Simulation summary

Formula	System	Theory	Remark	Stable charge with the Fermi level at the VBM of 4H-SiC [e]	Stable charge with the Fermi level at the CBM of 4H-SiC [e]
NH2-treated C dangling bond (Si3 back-bonded) near the SiO2/4H-SiC interface on the polar faces	1.0 Å into the 4H-SiC from interface 2, the C face, (000-1), of 4H-SiC against SiO2	r2SCAN meta-GGA	one site in one model; shallow levels aren't counted; a lower structure may be missing; its depth differs with its charge	1	0.00